First-principles data

Within DFT (PBEsol), Sn4Mo3Y2 [Immm] is found to have a minimum plasma energy ħω_p over all directions of 0.85 eV, a largest plasma energy ħω_p along any direction of 3.67 eV, an rms electron velocity at the Fermi level of 2.75 10⁵ m/s, a ρλ of 20.7 10⁻¹⁶ Ω m², a resistivity × electron MFP, best axis of 13.0 10⁻¹⁶ Ω m² and a ρλ along the worst axis of 124.3 10⁻¹⁶ Ω m².
Within DFT (PBE), ReNi4 [I4/m] is found to have a minimum plasma energy ħω_p over all directions of 2.60 eV, a largest plasma energy ħω_p along any direction of 3.39 eV, an rms electron velocity at the Fermi level of 2.51 10⁵ m/s, a ρλ of 16.4 10⁻¹⁶ Ω m², a resistivity × electron MFP, best axis of 11.9 10⁻¹⁶ Ω m² and a ρλ along the worst axis of 20.2 10⁻¹⁶ Ω m².